Calculated properties

trigonal Ca1 Cl6 K1 Mo1 (P-31c) by r2SCAN+U+rVV10 -> electron effective mass in the ab plane 16 mₑ, electron m* (∥ c) 38 mₑ
trigonal Ge1 Ir1 Mg1 O6 (P-31c) by DFT (r2SCAN) -> electron effective mass in the ab plane 1.1 mₑ, electron m* (∥ c) 12 mₑ
C3H4N4 (P-1) by r2SCAN+rVV10 -> m<sub>e</sub>* (10° from [01−1]) 4.0 mₑ, m<sub>e</sub>* (21° from [1−1−1]) 7.3 mₑ, m<sub>e</sub>* at 3° from a 8.6 mₑ
MnIn2SnCl6 (R-3) by r2SCAN+U+rVV10 -> electron effective mass in the ab plane 0.92 mₑ, electron m* (∥ c) 0.55 mₑ
monoclinic Na3 Nd1 S6 Tb2 (C2/m) by DFT (r2SCAN) -> m<sub>e</sub>* along b 0.50 mₑ, effective electron mass in the a direction 0.50 mₑ, electron effective mass perpendicular to the ab plane 0.70 mₑ
orthorhombic Cu1 Li1 O4 Sb1 (Imma) by DFT (r2SCAN) -> effective electron mass in the a direction 2.1 mₑ, m<sub>e</sub>* along b 4.3 mₑ, electron m* (∥ c) 29 mₑ
triclinic K1 Se3 Si1 (P-1) by r2SCAN+rVV10 -> electron eff. mass (20° off the (100) normal) 0.41 mₑ, m<sub>e</sub>* (19° from [1−10]) 1.2 mₑ, electron effective mass at 16° from c* 4.3 mₑ
tetragonal Ag1 Au1 Cs2 H6 (I4/mmm) by DFT (r2SCAN) -> electron effective mass in the ab plane 0.62 mₑ, electron m* (∥ c) 0.43 mₑ